Computed values

GGA-PBEsol predicts that stannite-type Cu$_2$HgGeS$_4$ (100) (13.6-Å-thick slab) has a work function φ of 5.82 eV. EV93 gives Au substituting for Ga (2-fold site) in FeGa3 in P42/mnm (8.33% Au) (remark: doubtful: the moment doesn't fit the electron count, so bands are partly filled on this k-mesh) a calculated electronic gap between occupied and empty levels of 0.000 eV. GGA-PBEsol predicts that CaLa$_2$Te$_3$ in P$\bar{3}$m1, #164 has a compression modulus of 52 GPa. GW (G₀W₀@HSE06) gives InGa$_3$Al$_2$N$_6$ in C222, #21 a calculated largest gap near E$_F$ of 3.519 eV and a calculated electronic gap between occupied and empty levels of 3.519 eV.